compound; symmetry; system; theory; remark; result
UPdPt4; F-43m, No. 216; -; DFT-PBEsol; -; density of states within about 0.2 eV of the Fermi level 0.937 states/eV per atom
Ti5Se4; I4/m, No. 87; external pressure of 2.5 GPa; LDA+SOC; -; density of states within about 0.2 eV of the Fermi level 0.733 states/eV per atom
Zr3W2; I4/mmm, No. 139; -0.8% axial strain in the [001] direction; HSE03; -; "density of states within about 0.2 eV of the Fermi level 1.080 states/eV per atom; energy relative to the unstrained cell 0.512 meV/atom; uniaxial stress, positive in tension -0.701 GPa"
Ni5GaP; P4/mmm; -2% biaxial strain in the (100) plane; DFT-HSE06; -; "density of states within about 0.2 eV of the Fermi level 0.096 states/eV per atom; energy relative to the unstrained cell 9.076 meV/atom; mean in-plane stress, positive in tension -6.823 GPa"
BaCuSi; P63/mmc; -; rMS-RPBEl; -; density of states within about 0.2 eV of the Fermi level 0.648 states/eV per atom
MoPd4Ag; Pmmm, No. 47; (010) plane strained biaxially by -1.2%; WC; -; density of states within about 0.2 eV of the Fermi level 0.615 states/eV per atom
Ag2NiAu; P4/mmm, No. 123; external pressure of 1.5 GPa; DFT-HSE06; doubtful: the average over energy may be far from the value at the Fermi level itself, and can even change the other way; density of states within about 0.2 eV of the Fermi level 0.385 states/eV per atom
Sc3FeGa3Ge2; P-62m, No. 189; (10-10) plane strained biaxially by -2%; DFT-PBEsol; -; "density of states within about 0.2 eV of the Fermi level 0.362 states/eV per atom; energy relative to the unstrained cell 9.245 meV/atom; mean in-plane stress, positive in tension -4.575 GPa"
Mg2LaSmCu4; P-6m2, No. 187; +1% axial strain in the [0001] direction; optB88-vdW+U; -; "density of states within about 0.2 eV of the Fermi level 1.355 states/eV per atom; spin polarisation near the Fermi level 56.16 %; largest spin moment on one atom 5.435 μB"
GeSc2HfO6; P-6m2, No. 187; -; DFT-r2SCAN; -; density of states within about 0.2 eV of the Fermi level 0.177 states/eV per atom
molybdenum diarsenide; C2/m, No. 12; (010) plane strained biaxially by +2%; DFT (LDA); -; density of states within about 0.2 eV of the Fermi level 0.405 states/eV per atom
Rh7Au; Fm-3m; -; BLYP; -; density of states within about 0.2 eV of the Fermi level 1.812 states/eV per atom